Computed values

[HSE] triclinic FePdNi3 (space group P-1, no. 2) (remark: doubtful: it includes the strain energy of another functional's geometry): E_f = -0.18 eV per atom
[GGA-PBEsol] La5Ag4Al (space group P4/mmm), (110) surface, 10.6 Å film: electronic density of states near the Fermi level (within about 0.2 eV) = 1.052 states/eV per atom
[LDA] Sr4Sn2Bi5 (space group P-1): electronic density of states near the Fermi level (within about 0.4 eV) = 0.462 states/eV per atom
[HSE] CaBi2O4 (space group Fdd2), (010) surface, 8.9 Å film: electron affinity (EA) = 2.19 eV
[GGA-PBEsol] Mg8SiSn3 (space group Pm-3m), (111) surface, 3.8 Å film: calculated direct band gap = 0.401 eV
[rev-vdW-DF2] orthorhombic Mg3Sn5O8 (space group Cmm2, no. 35), nanosheet, 1 layer (remark: doubtful): electron affinity (EA) = 3.08 eV
[r2SCAN+SOC] MoSi2-type Au2Al: electronic density of states near the Fermi level (within about 0.4 eV) = 0.224 states/eV per atom
[rev-vdW-DF2] AlTe (space group C2/m), sheet, 1 layer: VBM depth below vacuum = 5.17 eV